First-principles data

AgPS₃ (space group C2/m) by HSE06+D3 → theoretical E_gap 2.43 eV
CsLiSO₃·2H₂O (space group Cm) by HSE06 → theoretical E_gap 5.90 eV
Na2Ge2O5 (space group P21/c) by r2SCAN → theoretical E_gap 3.79 eV
HRbSiSn (space group P3m1) by HSE06 → theoretical E_gap 1.55 eV